OFR2 predicts that neutral Ti on the Hf site in HfTi₄N₄ (space group I4/m) (36-atom simulation cell) has a density of states within about 0.4 eV of the Fermi level of 0.476 states/eV per atom.
HSE06+D3(BJ) predicts that Ta₂W₂S₇Te (space group P3m1) has a density of states within about 0.4 eV of the Fermi level of 0.298 states/eV per atom.
PBEsol gives a neutral La vacancy defect in a sheet of LaTe₂S (32-atom simulation cell) a density of states within about 0.4 eV of the Fermi level of 0.361 states/eV per atom.
r²SCAN+SOC gives Sr₅MgZn₂ (space group Fmmm) a density of states within about 0.4 eV of the Fermi level of 1.065 states/eV per atom.